Calculated properties

r²SCAN gives MnP-type palladium monogermanide (Pnma) a share of sunlight that a flat surface absorbs of 41 %, a plasmonic quality −ε1/ε2 at 800 nm of 0.00, a reflectance at 800 nm of 55 %, a transmittance of daylight through a film 10 nm thick of 20 % and a contrast of the reflectance between polarisations at 800 nm of 12 points.

r²SCAN predicts that Tl7PtSe8 (Fm-3m) has a net moment of 0.00 μB/atom.

r2SCAN with spin-orbit coupling gives Ag3TeBr (R3) a share of the conduction edge's spins on one axis in r2SCAN of 50 %, a spin splitting at the conduction edge in r2SCAN of 58 meV, a share of the valence edge's spins on one axis in r2SCAN of 100 %, a spin splitting at the valence edge in r2SCAN of 83 meV and a Rashba coefficient of the conduction edge in r2SCAN of 0.71 eV Å.

rev-vdW-DF2 gives PbI2 (P4/nmm) an energy of formation of -0.50 eV/atom. Experiment gives PbI2 (P-3m1) a formation enthalpy of -41.9 kcal/mol (298 K).

r²SCAN gives CaSnP2Se6 (P21) a volume of 25.9 Å³/atom.

r2SCAN+rVV10 gives RbPaO3 (Pm-3m) (NM calculation) a volume of 16.7 Å³/atom.

HSE06 gives Ge3SiAs4Se4 (Pnn2) a calculated least direct gap of 2.42 eV.

r²SCAN gives RhBO3 (C2/c) an energy of formation of -1.58 eV/atom.